Calculated properties

Calculations on the etch step HF(g) → F (on 1 Zr) + H (on 1 O) (HF splitting its H-F bond, starting over Zr and O) on monoclinic ZrO$_{2}$(001) carrying 7.5 bridging OH groups per nm² (in-plane cell area of 1.07 nm²) with RPBE//r2SCAN+rVV10 (remark: not checked against measurements) yield a pre-reaction adsorption energy (negative = favorable) of -0.29 eV and an energy of the product state with respect to the non-interacting reactants of -0.85 eV.
With HSE06-D3(BJ)//r2SCAN+rVV10, we obtain for the reaction H2O(g) + C2H5* → OH* + C2H6(g) (exchange with a surface group; the molecule's H atom bonds to the surface group's C atom, and the rest of the molecule stays on the surface) at a surface In atom on otherwise H-terminated InN(0001) (θ_H = 0.75 ML, neighbouring In site occupied by H, cell area 1.30 nm²) (remark: not checked against measurements) an adsorption energy prior to reaction, negative for binding of -1.11 eV, an E$_{rxn}$ (separated products vs. separated reactants) of -0.68 eV, an E(adsorbed products) − E(separated reactants), before desorption of -1.03 eV and an energy needed to release the adsorbed product into the gas phase of 0.35 eV.
Calculations on the reaction O-AlEt2* + O3 → O-AlEt(OOOEt)* (oxidant's insertion; following O-H* + AlEt3 → O-AlEt2* + C2H6; the grafted Al is bonded to one O and one OH of the surface) on hydroxyl-terminated α-Al$_{2}$O$_{3}$(0001), 15.3 bridging OH per nm² (surface supercell of 1.37 nm²) with RPBE//r2SCAN+rVV10 (remark: not checked against measurements; an electron probably moves on adsorption; the surface has already gained unpaired spins) yield an adsorption energy prior to reaction, negative for binding of -0.71 eV.
With RPBE//r2SCAN+rVV10, we obtain for the reaction N-SiH2Me* + NH3 → N-SiHMe(NH2)* + H2 (co-reactant's ligand exchange; following N-H* + SiH3Me → N-SiH2Me* + H2; the grafted Si is bonded to one NH of the surface) on β-Si3N4(0001) with 6.0 NH2 and 6.0 NH per nm² (1.50 nm² cell) (remark: not checked against measurements) an adsorption energy prior to reaction (negative values indicate binding) of 0.10 eV, an energy of reaction ΔE$_{r}$ (reactants and products both separated) of -0.18 eV, a ΔE$_{rxn}$ (separated reactants → separated products, best site found) of -0.25 eV, an energy of reaction with all products still adsorbed, relative to the isolated reactants of -0.16 eV and an energy change on desorption of the product molecule (adsorbed → gas) of -0.02 eV.
With RPBE//r2SCAN+rVV10, we obtain for the reaction SiH2(NEt2)2 → SiH2(NEt2)* + NEt2* (dissociative adsorption) on bare TiN(100) (1.16 nm² cell) (remark: not checked against measurements; its electronic state is in doubt) an adsorption energy prior to reaction, negative for binding of 0.22 eV and an overall reaction energy, from the separated reactants to the product of 1.16 eV.
Calculations on the reaction AlCH3(g) + H* → AlH(CH3)* (insertion in a surface bond) at a surface N atom on AlN(000-1) under H coverage (0.75 ML H (per top-layer atom), cell area 1.00 nm²) with r2SCAN+rVV10 (remark: not checked against measurements) yield an adsorption energy prior to reaction (negative values indicate binding) of -1.69 eV and a ΔE from reactants at infinite separation to product of -3.05 eV.
Calculations on the etch step (*Si)(*SiF)2SiF + NH3(g) → (*Si)(*SiF)2Si(NH2) + HF(g) (NH3 replacing F) on (110) surface of silicon with every outermost atom terminated by a single fluorine atom (in-plane cell area of 1.25 nm²) with r2SCAN+rVV10 (remark: not checked against measurements) yield a pre-reaction adsorption energy (negative = favorable) of -0.74 eV, an energy of reaction for infinitely separated reactants and products of 0.48 eV, a reaction energy ΔE$_{r}$ (free reactants to adsorbed products, desorption excluded) of 0.10 eV and an energy required to desorb the volatile reaction product of 0.38 eV.
Calculations on the reaction AsH3(g) → AsH2* + H* (dissociative adsorption; AsH2 goes to the Ga atom and H to the N atom) at two top atoms that face each other across a trough (bare Ga and bare N) on clean (10-10)-oriented GaN surface (surface supercell of 1.32 nm²) with rev-vdW-DF2//r2SCAN+rVV10 (remark: not checked against measurements) yield an adsorption energy prior to reaction, negative for binding of -0.73 eV and an overall reaction energy, from the separated reactants to the product of -1.83 eV.